DFT results

Hf2S3Se in Cm by rVV10 => K0 39 GPa
barium manganese tin oxide Ba₂MnSnO₆ in P-3m1 by AM05+U => calculated E_gap 2.10 eV
thortveitite-type In₂Ge₂O₇ in C2/m, (110) slab, slab thickness = 16.0 Å by PET-OMat-S (machine-learned potential) => surface formation energy 0.80 J/m^2
Ge1 Na2 O4 Zn1 in C222₁, (010) slab, slab thickness = 7.7 Å by DFT-PBEsol => CBM depth below vacuum 2.52 eV
GaF3 in R-3c, neutral Ga vacancy, 32-atom cell by DFT-PBE (remark: doubtful) => total spin magnetic moment of the cell 3 Bohr magnetons
MoSi2-type AlAu₂ in I4/mmm, neutral Vac_{Au} defect, in the aluminum-rich limit, using a cell of 27 atoms by DFT-PBE => E_f -0.03 eV
tin arsenide Sn₄As₃ in R-3m, Sb_{As} defect (site 1 of 2), 1 out of 12 by PET-MAD-S 1.6 (machine-learned potential) => substitution energy E_sub 0.26 eV
As2 Ga1 In2 P1 in Cm, (010) slab, slab thickness = 6.2 Å by WC => E_vac − E_VBM 5.01 eV
Hf1 N1 Nb1 O3 in P2₁, (100) slab, slab thickness = 14.9 Å by PET-OMat-S (machine-learned potential) => surface formation energy 1.18 J/m^2
HfZr2TiO8 in P-42m, Y substituting for Zr, 1 in 4 by DFT-PBEsol => total spin magnetic moment of the cell 0.999 Bohr magnetons, highest spin magnetic moment among all atomic sites 0.079 Bohr magnetons
Co-Cu-Sn compound CoCuSn₂ in P-3m1 by DFT-PBEsol => density of electronic states g(E) within roughly 0.2 eV on either side of the Fermi level 0.639 states/eV per atom
lutetium titanium silicide LuTiSi in P4/nmm by DFT (r2SCAN) => density of electronic states g(E) within roughly 0.4 eV on either side of the Fermi level 0.800 states/eV per atom